When substitutional lithium on the hafnium site (Li_Hf) in monoclinic HfO₂ (μ_tot(q = +1) = 2 μB, μ_tot(q = 0) = 1 μB) is calculated with HSE (remark: the same atoms are lower as another defect; the host also self-traps holes; such energies were too low in their lab check), the vertical absorption energy for exciting a valence band electron to the defect at charge +1 is 2.10 eV.